rutile TiO2 (P4_2/mnm), Co substituting for Ti, charge 0, spin 1/2, about C1 symmetry, nucleus: O with 1 Co at 1.91 Å and 2 Ti at 1.93 to 2.00 Å, 1.91 Å from the atom with the most spin by r²SCAN on HSE06 geometries (remark: a lower, rearranged state exists; in a test radical the isotropic part was over 25% off the all-electron value) → isotropic ¹⁷O HFCC -1.84 MHz, ¹⁷O anisotropic hfi parameter (A∥ − a)/2 -8.34 MHz
m-HfO2, Cu–Ca defect pair (Cu_i–Ca_Hf), charge 0, spin 1/2, about C1 symmetry, nucleus: O with 1 Cu at 1.94 Å and 3 Hf at 2.15 to 2.21 Å, 1.94 Å from the atom with the most spin by r²SCAN on HSE06 geometries (remark: in a test radical the isotropic part was over 25% off the all-electron value) → isotropic ¹⁷O HFCC -45.5 MHz, ¹⁷O anisotropic hfi parameter (A∥ − a)/2 -17.4 MHz
β-Ga2O3 (C2/m), Sn–Fe defect pair (Sn_Ga–Fe_Ga), charge +1, spin 5/2, on the Ga site with 6 O at a mean 2.00 Å and the Ga site with 6 O at a mean 2.00 Å, about C1 symmetry, nucleus: O with 2 Ga at 1.84 to 1.94 Å and 1 Fe at 1.96 Å, 1.96 Å from the atom with the most spin by HSE06 → isotropic ¹⁷O HFCC -13.1 MHz, ¹⁷O anisotropic hfi parameter (A∥ − a)/2 -2.53 MHz, ¹⁷O nuclear quadrupole coupling e²Qq/h 4.50 MHz, electric field gradient asymmetry parameter 0.61, local spin population from Voronoi analysis 0.137 electrons, PAW-sphere s spin population of the atom 0.008 electrons
monoclinic ZrO2 (P21/c), Ge on Zr's site next to Si on Zr's site, charge +1, spin 1/2, about C1 symmetry, nucleus: O with 3 Zr at 2.12 to 2.25 Å and 1 O at 2.14 Å, with the most spin by r²SCAN on HSE06 geometries (remark: in a test radical the isotropic part was over 25% off the all-electron value) → isotropic ¹⁷O HFCC -104 MHz, ¹⁷O anisotropic hfi parameter (A∥ − a)/2 -87.3 MHz
alpha-Al2O3 (R-3c), Zr–Mg defect pair (Zr_Al–Mg_Al), charge -1, spin 1/2, about C1 symmetry, nucleus: O with 3 Al at 1.82 to 1.94 Å and 1 Zr at 2.09 Å, 2.09 Å from the atom with the most spin by HSE06 → isotropic ¹⁷O HFCC 1.43 MHz, ¹⁷O anisotropic hfi parameter (A∥ − a)/2 -5.14 MHz, ¹⁷O nuclear quadrupole coupling e²Qq/h -2.71 MHz, electric field gradient asymmetry parameter 0.83, local spin population from Voronoi analysis 0.062 electrons, p-projected spin magnetization within the atom's PAW sphere 0.012 electrons
ZrHfO4 (Pc), vacancy–Sr defect pair (V_O–Sr_Hf), polar orthorhombic phase, Hf and Zr in alternate (001) planes, charge +1, spin 1/2, on the O site with 2 Hf and 1 Zr at a mean 2.11 Å, about C1 symmetry, nucleus: O with 2 Zr at 2.07 to 2.09 Å, 1 O at 2.20 Å, 1 Sr at 2.65 Å and 1 Hf at 2.83 Å, with the most spin by HSE06 (remark: this charge is never the stable one) → isotropic ¹⁷O HFCC -52.2 MHz, ¹⁷O anisotropic hfi parameter (A∥ − a)/2 -77.2 MHz, ¹⁷O nuclear quadrupole coupling e²Qq/h -8.31 MHz, electric field gradient asymmetry parameter 0.30, local spin population from Voronoi analysis 0.487 electrons, PAW-sphere s spin population of the atom 0.010 electrons
MgO, Ga–Ga defect pair (Ga_Mg–Ga_Mg), charge -1, spin 1/2, about C2h symmetry, nucleus: O with 5 Mg at 2.01 to 2.15 Å and 1 Ga at 2.23 Å, 2.23 Å from the atom with the most spin, mean of 4 alike by DD-PBE0 on HSE06 geometries (remark: this charge is never the stable one) → isotropic ¹⁷O HFCC -55.7 MHz, ¹⁷O anisotropic hfi parameter (A∥ − a)/2 -7.68 MHz, ¹⁷O nuclear quadrupole coupling e²Qq/h -0.45 MHz, local spin population from Voronoi analysis 0.047 electrons
alpha-quartz SiO2, Zr–Hf defect pair (Zr_Si–Hf_Si), charge -1, spin 1/2, about C1 symmetry, nucleus: O with 1 Si at 1.58 Å and 1 Hf at 1.95 Å, 3.7 Å from the atom with the most spin by HSE06 (remark: a lower, rearranged state exists) → isotropic ¹⁷O HFCC -24.4 MHz, ¹⁷O anisotropic hfi parameter (A∥ − a)/2 -2.73 MHz, ¹⁷O nuclear quadrupole coupling e²Qq/h -3.05 MHz, electric field gradient asymmetry parameter 0.21, local spin population from Voronoi analysis 0.061 electrons, PAW-sphere s spin population of the atom 0.003 electrons
rutile GeO2, Cu substituting for Ge, charge +1, spin 2, about C2v symmetry, nucleus: O with 1 Cu at 1.98 Å and 2 Ge at 1.98 to 2.04 Å, 1.98 Å from the atom with the most spin, mean of 2 alike by r²SCAN on HSE06 geometries (remark: not a gapped ground state in this method; in a test radical the isotropic part was over 25% off the all-electron value) → isotropic ¹⁷O HFCC -30.8 MHz, ¹⁷O anisotropic hfi parameter (A∥ − a)/2 -19.8 MHz
ZnO, Li–Ag defect pair (Li_i–Ag_Zn), charge +1, spin 1/2, about Cs symmetry, nucleus: O with 4 Zn at 1.94 to 1.98 Å, 4.55 Å from the atom with the most spin by r²SCAN on HSE06 geometries (remark: in a test radical the isotropic part was over 25% off the all-electron value) → isotropic ¹⁷O HFCC -2.83 MHz, ¹⁷O anisotropic hfi parameter (A∥ − a)/2 -2.79 MHz
cubic Y2O3, Ge–Ge defect pair (Ge_Y–Ge_Y), charge -1, spin 1/2, on the Y site with 6 O at a mean 2.28 Å and the Y site with 6 O at a mean 2.28 Å, about C1 symmetry, nucleus: O with 1 Ge at 1.78 Å and 2 Y at 2.22 to 2.50 Å, 1.78 Å from the atom with the most spin by r²SCAN on HSE06 geometries (remark: this charge is never the stable one; in a test radical the isotropic part was over 25% off the all-electron value) → isotropic ¹⁷O HFCC -52.1 MHz, ¹⁷O anisotropic hfi parameter (A∥ − a)/2 -18.2 MHz